Simulation summary

Within HSE06 with spin–orbit coupling, GaP/ZnS grown on ZnS(110) (remark: this method failed a lab check: barrier for electrons) is found to have an electron barrier from the first layer into the second of 0.147 eV.
Within r²SCAN+rVV10, MgAg(110) (Pm-3m) deposited on ZnF2(110) (P42/mnm) is found to have a shortest distance across of 1.98 Å and an interface dipole of -0.883 eV.